Calculated properties

Formula & Space group & Method & E$_{mix}$ (ref. GaN and AlN, both P63mc) [meV per atom] \\
\hline
ordered Al$_{0.125}$Ga$_{0.875}$N & P3m1 & PET-MAD-S 1.6+D3(BJ) (machine-learned potential) & 0.742 \\